a Si dangling bond (backed by three O) near the interface of SiO2 on the polar faces of 4H-SiC, 4.6 Å into the amorphous SiO2 from interface 1, the Si face, (0001), of 4H-SiC against SiO2, total charge 0, reaction: Si-H + NH3 → Si-NH2 + H2
functional: r2SCAN+rVV10
remark: one path at one site in one model; an end point may not be fully relaxed; not checked against measurements
relative energy of the transition structure (zero: neutral passivated defect alone + gaseous NH3): 1.61 eV
energy of the reaction end point, taking the isolated charge-neutral passivated site plus NH3(g) as zero: -0.75 eV